First-principles data

Compound	Symmetry	Theory	Magnetization M [Bohr magnetons per atom]
Ca2TiVO6	C2/m, #12	r2SCAN+U	0.00